Calculated properties

With rVV10, we obtain for AsBr2PbSc [No. 187] an average electron effective mass of 0.32 mₑ. With GGA-PBE, we obtain for O6PbSnTi2 [No. 225] (remark: doubtful: it includes the strain energy of another functional's geometry) a ΔHf of -2.2 eV per atom. Calculations on La2Se3 [No. 166] with PET-OMat-S+D3(BJ) (machine-learned potential) yield an elastic constant C44 of 9.95 GPa and a ν (Hill average) of 0.317. With PBE+D3(BJ), we obtain for W3MoS6Se2 [Imm2] (+2% biaxial strain in the (010) plane, other dimensions held) an average electron effective mass of 0.53 mₑ. Calculations on AuHg [No. 194] with DFT-LDA yield a volume of 21 A^3/atom. With r²SCAN, we obtain for O4SiTi [No. 5] (uniaxial [001] strain of +4.5%, laterally clamped) a computed direct gap Eg,dir of 3.979 eV. Calculations on Fe3Ni4Pt [No. 166] with AM05 yield a net magnetization of 1.3 μ_B/atom. With r²SCAN, we obtain for AuBi3 [No. 225] (remark: doubtful) a density of states within about 0.2 eV of the Fermi energy of 0.659 states/eV per atom and an average Fermi velocity of 7.482 10⁵ m/s.